{"formula": "Pt2Pd2GeSi3", "sg": "Pm, monoclinic", "xc": "SevenNet-0 (machine-learned potential)", "remark": "without LO-TO splitting", "top zone-centre optical mode [cm^-1]": 320}
{"formula": "PdCd", "sg": "P-6m2", "xc": "revPBE", "single-crystal elastic constant C13 [GPa]": 81.88, "single-crystal elastic constant C33 [GPa]": 179.9, "single-crystal elastic constant C44 [GPa]": 42.34, "Hill-averaged Poisson ratio": 0.378, "longitudinal acoustic velocity (polycrystalline average) [km/s]": 3.502, "aggregate shear-wave velocity V_S [km/s]": 1.551}
{"formula": "tetragonal La2CoO4", "sg": "I4/mmm, tetragonal", "case": "under biaxial strain of -1% in the (110) plane", "xc": "DFT (PBE)", "total magnetic moment per atom [μ_B/atom]": 0.2}
{"formula": "ZrSi2N4", "sg": "Pm, monoclinic", "case": "-2% uniaxial strain parallel to [100]", "xc": "DFT (PBE)", "a-axis lattice constant [Å]": 7.699, "cell length b [Å]": 3.092, "c-axis lattice parameter [Å]": 7.890, "density [g/cm³]": 3.925, "average distance from each atom to its closest neighbor [Å]": 1.798, "distance from silicon to the closest atom in its first coordination shell [Å]": 1.712}
{"formula": "PbCdS2", "sg": "P3m1, trigonal", "case": "under 3 GPa", "xc": "DFT (PBE)", "remark": "doubtful", "harmonic mean of the directional hole effective masses [m_0]": 0.740}
{"formula": "ordered Ge0.25Si0.75O2", "sg": "Fmm2, orthorhombic", "xc": "DFT (PBE)", "calculated bandgap energy [eV]": 4.8}
{"formula": "Lu2Pd2Pb", "sg": "P4/mbm, tetragonal", "xc": "WC", "electronic density of states near the Fermi level (within about 0.2 eV) [states/eV per atom]": 0.536}
{"formula": "ZB InAs", "case": "under biaxial strain of +2% in the (001) plane", "xc": "PBE+D3", "total energy per atom referenced to zero strain [meV atom⁻¹]": 4.585, "average in-plane stress (σ_xx + σ_yy)/2 (tensile > 0) [GPa]": 1.260}
{"formula": "ordered Zr0.25Ti0.75Si", "sg": "Pm, monoclinic", "xc": "DFT (PBE)", "V/N [Å³/atom]": 16}
{"formula": "Te3MoO12", "sg": "R-3", "case": "+0.5% biaxial strain in the (0001) plane", "xc": "optB88-vdW", "remark": "doubtful", "harmonic mean of the directional hole effective masses [m_0]": 2.091}
{"formula": "MgGeN2", "sg": "P3m1, trigonal", "xc": "DFT (PBE)", "bulk modulus [GPa]": 127}
{"formula": "CuAu-ordered In0.5Ga0.5Sb", "case": "shear strain of +5.4% between the [110] and [001] directions", "xc": "CHGNet 0.3.0 (machine-learned potential)", "remark": "without LO-TO splitting", "top zone-centre optical mode [cm^-1]": 130}